DFT results

compound & system & method & remark & result \\
\hline
bare Ru(0001) & surface Ru atom (bonded to 9 Ru, and to C of the adsorbate; 0.1 Å above the adsorbate-free surface's top heavy atom; one of 2 alike) beside intact adsorbed CH2, coverage 0.99 per nm² & RPBE ΔSCF on r²SCAN+rVV10 geometries & - & binding energy E$_{b}$ of the ruthenium 3d5/2 level with respect to the Fermi energy after calibration to one experimental line 279.76 eV; Ru 3d5/2 binding energy shift relative to the substrate peak -0.24 eV \\
clean RuAl(110) & surface Ru atom (bonded to 6 Al and 4 Ru, and to Cl of the adsorbate; 0.1 Å above the adsorbate-free surface's top heavy atom; one of 3 alike) beside intact adsorbed MoOCl4, coverage 1.00 per nm² & PBEsol ΔSCF on r²SCAN+rVV10 geometries & its lab check passed, but had no case like this; its calibration, in a metal, may not carry over; at best metastable, as a reacted form is lower & binding energy E$_{b}$ of the ruthenium 3d5/2 level with respect to the Fermi energy after calibration to one experimental line 278.75 eV \\